Computed values

According to GGA-PBEsol, trigonal ordered Ga0.5Al0.5N in No. 156 has a volume of 10.9 Å^3/atom.